Calculated properties

We ran DFT-PBEsol on scandium(III) nitride (P6_3/mmc) (+3.38% shear strain between [0001] and [1-100]) and found that its calculated minimum direct band gap is 1.015 eV. Measurements on unstrained ScN (rock-salt, Fm-3m) find a smallest direct gap of 2.1 eV. When C3Si2 (R3m) is calculated with revTPSS, the calculated minimum direct band gap is 1.657 eV. When ordered In1.5Ga0.5O3 (R3) is calculated with WC, the calculated minimum direct band gap is 1.422 eV. When Zn4GeSiO8 (I-4) (+2.4% shear strain between [001] and [100]) is calculated with HSE06@PBE, the calculated minimum direct band gap is 4.323 eV. When a sheet of WMoTe4 is calculated with DFT-HSE06, the calculated minimum direct band gap is 1.732 eV. We ran WC on wurtzite aluminum monophosphide and found that its calculated minimum direct band gap is 2.265 eV. Measurements on AlP (zincblende, F-43m) find a smallest direct gap of 3.62 eV (300 K, excitonic gap, photoluminescence). When zincblende copper monoiodide (-2.25% biaxial strain in the (111) plane) is calculated with DFT-r2SCAN, the calculated minimum direct band gap is 1.654 eV. Experimentally, unstrained CuI (F-43m) has a band gap of 3.1 eV (approximate value). When ordered GaP0.125As0.875 (Cm) is calculated with HSE06@PBE, the calculated minimum direct band gap is 1.029 eV. When magnesium titanium trioxide (C2/m) is calculated with B3LYP, the calculated minimum direct band gap is 5.766 eV. Measurements on MgTiO3 (geikielite, R-3) find a band gap of 3.7 eV. When ordered MgS0.5Se0.5 (P4/mmm) (+0.75% uniaxial strain along [110]) is calculated with DFT-PBEsol, the calculated minimum direct band gap is 2.165 eV. We ran HSE06@PBE on InGaAl2Sb4 (Cm) and found that its calculated minimum direct band gap is 0.744 eV. When PbAl2HfO6 (R32) is calculated with HSE06@PBE, the calculated minimum direct band gap is 4.606 eV.